Simulation summary

- Si(100)-(2×1), with one H on each dimer atom, etch step (*Si)2(*SiH)SiF + HF(g) + H2O(g) → (*Si)2SiF2 + *SiH2 + H2O(g) (HF breaking the Si-Si dimer bond, with H2O as the proton's relay), 1.18 nm² cell: r2SCAN+rVV10 (remark: not checked against measurements) joint adsorption energy of both molecules prior to reaction, with negative values for bound states -0.83 eV, ΔEr from isolated reactants to desorbed products -1.59 eV, final-state energy before desorption, relative to the separated reactants -1.82 eV, product desorption energy 0.23 eV
- (0001)-oriented β-Si3N4 capped with Cl and NH at respective areal densities of 6.0 and 6.0 per nm², etch step (*N)2(*NH)SiCl + HF(g) + NH3(g) → (*N)2(*NH)SiF + HCl(g) + NH3(g) (HF replacing Cl, with NH3 as the proton's relay), simulation cell of 1.50 nm²: HSE06-D3(BJ)//r2SCAN+rVV10 (remark: not checked against measurements) simultaneous adsorption energy of both reactant molecules (below zero when bound) -0.86 eV, relative energy of the separated products (separated reactants = 0) -0.46 eV
- Si0.5Ge0.5(100), with OH on each dimer's Si and H on its Ge, on alternate sides of the row, etch step (*Ge)2(*GeH)Si(OH) + HF(g) + HF(g) → (*Ge)2(*GeH)SiF + HF(g) + H2O(g) (HF replacing OH, with a second HF as the proton's relay), at the Si that starts bonded to O at 1.66, Ge at 2.39, Ge at 2.39 and Ge at 2.46 Å, whose 1.66 Å bond breaks, 1.22 nm² cell: HSE06-D3(BJ)//r2SCAN+rVV10 (remark: not checked against measurements; one random arrangement of the alloy) simultaneous adsorption energy of both reactant molecules (below zero when bound) -1.13 eV, relative energy of the separated products (separated reactants = 0) -0.33 eV, adsorbed product complex energy with respect to the isolated reactants -1.17 eV, E(both gaseous products desorbed) − E(both adsorbed) 0.84 eV
- H/Ge(100)-(2×1) with H-Ge-Ge-H dimers, etch step (*Ge)2(*GeH)GeH + HF(g) + H2O(g) → (*Ge)2(*GeH)GeF + H2(g) + H2O(g) (HF replacing H, with H2O as the proton's relay), simulation cell of 1.28 nm²: RPBE//r2SCAN+rVV10 (remark: not checked against measurements) simultaneous adsorption energy of both reactant molecules (below zero when bound) -0.02 eV, relative energy of the separated products (separated reactants = 0) -0.32 eV, adsorbed product complex energy with respect to the isolated reactants -0.34 eV, E(both gaseous products desorbed) − E(both adsorbed) 0.01 eV
- a-SiO2 with 4.1 Si-CH3 groups/nm², etch step (*O)3Si(CH3) + HF(g) + NH3(g) → (*O)2SiF(CH3) + *OH + NH3(g) (HF breaking the Si-O back bond, with NH3 as the proton's relay), Si site, reactant r(Si-O) = 1.62, 1.64, 1.67 Å and r(Si-C) = 1.85 Å, rupture of the 1.62 Å bond, A_cell = 1.45 nm²: HSE06-D3(BJ)//r2SCAN+rVV10 with a ωB97M-V cluster correction (remark: not checked against measurements; one patch of a glass that a learned potential made; one site of one small amorphous model) simultaneous adsorption energy of both reactant molecules (below zero when bound) -1.02 eV
- hydroxylated monoclinic HfO2(-111) with terminal OH, bridging OH and H2O densities of 2.3, 2.3 and 2.3 nm⁻², respectively, etch step *Hf + *OH + HCl(g) + H2O(g) → *Hf-Cl + H2O(g) + H2O(g) (HCl turning OH into H2O, with H2O as the proton's relay), surface area of 1.31 nm² per cell: HSE06-D3(BJ)//r2SCAN+rVV10 (remark: not checked against measurements) joint adsorption energy of both molecules prior to reaction, with negative values for bound states -1.33 eV, ΔEr from isolated reactants to desorbed products -0.55 eV, final-state energy before desorption, relative to the separated reactants -2.06 eV, E_des,total (both gaseous products) 1.51 eV
- AlN(0001) with 75% of the surface Al atoms terminated by NH2 and 25% by NH3, etch step *Al + *NH2 + HCl(g) + H2O(g) → *Al-Cl + H2O(g) + NH3(g) (HCl turning NH2 into NH3, with H2O as the proton's relay), surface area of 1.00 nm² per cell: HSE06-D3(BJ)//r2SCAN+rVV10 (remark: not checked against measurements; the polar slab has an unscreened field) joint adsorption energy of both molecules prior to reaction, with negative values for bound states -0.86 eV, ΔEr from isolated reactants to desorbed products -1.16 eV, final-state energy before desorption, relative to the separated reactants -1.82 eV, E_des,total (both gaseous products) 0.66 eV